Q: What does r2SCAN+rVV10 give for the (001) surface plane of CaGeSe₂ (space group No. 6) (remark: may be polar)?
A: The surface energy is 0.6 J/m^2.

Task: estimate the linear response in PBEsol result for Tc₉Ni (space group No. 38).
Answer: electron-phonon coupling constant λ 0.86

Q: What does r2SCAN+U give for SrBiFeTiO₆ (space group No. 7)?
A: The compression modulus is 131 GPa.

Task: estimate the r²SCAN result for Ga2AlN3 (space group P3m1).
Answer: net spin moment 0.0 Bohr magnetons per atom

Task: estimate the HSE result for KAgTa₂N₄ (space group No. 164).
Answer: theoretical direct band gap 2.48 eV, theoretical Eg^SOC 1.98 eV, theoretical density 8.66 g/cc and energy above the convex hull of competing phases 185 meV/atom

Task: estimate the HSE result for Al₉Sb₅Te₆ (space group No. 25) (temperature: 300).
Answer: BTE-predicted c-direction phonon thermal conductivity κph at room temperature in HSE06 2.25 W m-1 K-1

Task: estimate the r2SCAN with spin-orbit coupling, by independent particles and with the shift to HSE06's gap result for sillenite Bi₁₂TiO₂₀ (gap: HSE06, wavelength: 589, thickness: 500).
Answer: spread in the absorption edge across light polarizations with SOC 0.00 eV, absorption coefficient at 589 nm with SOC 0 per μm, solar cell efficiency limit η_max at 500 nm absorber thickness including spin-orbit interaction 1.1 %, ε∞ (IPA+SOC) 5.68 and Abbe number including spin–orbit coupling 14.9

Task: estimate the Boltzmann equation in PET-MAD, on a structure that the potential relaxed and DFT didn't result for Li₂HgSnTe₄ (space group No. 121) (temperature: 300).
Answer: proportion of lattice thermal conductivity due to interband phonon tunnelling at room temperature (Boltzmann transport, machine-learned interatomic potential) 2.52 %, 4ph share of the total scattering rate of heat-carrying phonons at room temperature (phonon BTE with an ML potential) 25.5 %, mean free path above which phonons carry half of the heat at room temperature (Boltzmann transport, machine-learned potential) 78.3 nm, phonon thermal conductivity along a at room temperature from the BTE with MLIP force constants 2.22 W m-1 K-1, b-axis lattice thermal conductivity at room temperature (machine-learned interatomic potential, phonon BTE) 2.22 W m-1 K-1 and phonon thermal conductivity along the c axis at room temperature from the BTE with an ML potential 1.41 W m-1 K-1

Task: estimate the r²SCAN result for the (10-11) surface plane of RhPt (space group No. 166).
Answer: surface energy 2.3 J/m^2

Task: estimate the r²SCAN result for the (010) surface plane of BeSiAsP (space group No. 25).
Answer: surface energy 1.2 J/m^2

Task: estimate the r²SCAN result for Cs₂TiO₃ (cesium metatitanate) (space group No. 64).
Answer: theoretical density 4.41 g/cc, energy above the convex hull of competing phases -33 meV/atom and cohesion energy 5.05 eV atom⁻¹

Q: What does r2SCAN+rVV10 give for HgCdAs₂P₂ (space group No. 21)?
A: The net spin moment is 0.0 Bohr magnetons per atom.